First-principles data

We ran harmonic transition-state theory on rev-vdW-DF2 on the surface reaction Al(N(CH3)2)3F(ads) → Al(N(CH3)2)3(ads) + F(ads) on RuAl(100) with Al termination (remark: this method missed its lab check on barriers) and found that its log10 of the forward rate constant in s⁻¹ (200 °C) is 8.3, its log10 of the forward rate constant in s⁻¹ (300 °C) is 9.3, its log10 of the forward rate constant in s⁻¹ (400 °C) is 9.9 and its log10 of the backward rate constant in s⁻¹ (300 °C, per site at unit coverages) is 9.6.
We ran harmonic transition-state theory on r2SCAN+rVV10//rev-vdW-DF2 on the reaction MoO2(NH)Cl* → MoO2(NH)* + Cl* on Mo/N-terminated β-Mo2N(001) (remark: the same calculation in rev-vdW-DF2 missed its lab check on barriers; the program warned about an electronic state) and found that its log10 of the forward rate constant in s⁻¹ (200 °C) is 10.8, its log10 of the forward rate constant in s⁻¹ (300 °C) is 11.2, its log10 of the forward rate constant in s⁻¹ (400 °C) is 11.4 and its log10 of the backward rate constant in s⁻¹ (300 °C, per site at unit coverages) is 11.9.